Calculated properties

compound & space group & case & method & density of states within about 0.4 eV of the Fermi level [states/eV per atom] \\
\hline
WMoS2Te2 & P21/m & Bi substituting for Mo, 1 in 4 & LDA & 0.390 \\